Simulation summary

Within r2SCAN with spin–orbit coupling, Zn8Co4Sc (I4/mmm) is found to have a magnetic anisotropy energy density of 0.15 MJ/m³, a magneto-crystalline anisotropy energy E_MCA of 0.040 meV per magnetic atom, a magnetocrystalline anisotropy field μ₀H_A of 0.96 T, a magnetic hardness parameter √(K/(μ₀M_s²)) of 1.13 and a theoretical (BH)_max of 29 kJ/m³.
Cu2CdGeTe2Se2 (C2) was studied in GW (G0W0@HSE06), where its calculated band-gap energy equals 1.00 eV.